Calculated properties

## 4H-SiC in P63mc, Al migration by the vacancy mechanism, path: the lowest for long-range travel within one plane, on Si's site, paired with a vacancy of Si, charge -1
r²SCAN results
remark: a rival form or path lies close; the pair may not be bound; the supercell may bias an open shell's anisotropy; not checked against measurements
strain derivative of the migration barrier for biaxial strain in the (001) plane (tensile positive): -314 meV/%
lowest (signed) strain coefficient of the migration energy among orientations, under uniaxial tension along [100]: -186 meV/%
upper limit over orientations of the slope of hopping barrier versus tensile strain, uniaxial loading along [100]: -26 meV/%